Computed values

Task: estimate the r2SCAN meta-GGA result for cubic SnCuMg in No. 216.
Answer: width of the transparency window above the lowest plasmon 0.02 eV, width of the hyperbolic energy window 0.00 eV, chroma in the L*a*b* color space 39, CIELAB L* 55, color coordinate a* 23 and CIE 1976 colour parameter b* -31

Task: estimate the AMSET without the carriers' screening of phonons (r2SCAN's bands fitted to HSE06's, with spin-orbit coupling) result for triclinic InSe3 in No. 1.
Answer: fraction of electron scattering due to polar phonons in the pure crystal at 600 K 91 %, ratio of the maximum n-type power factor along the best axis to the worst-axis power factor at the same carrier concentration (AMSET, 600 K) 3.8, maximum n-type power factor along the best axis at 600 K (AMSET) 12.9 μW/(cm K²), n-type electrical conductivity from AMSET at a carrier density of 10¹⁹ cm⁻³ and T = 600 K 47 S/cm and AMSET carrier mobility at an n-type doping level of 10¹⁹ cm⁻³ and T = 600 K 29 cm2/V·s